Computed values

1. threefold-coordinated oxygen vacancy in HfO2 at Δμ(O) = −3.7 eV: r2SCAN (Freysoldt) relaxation energy of the first electron 1.11 eV, optical depth of the first electron 2.95 eV, binding energy 0.000 eV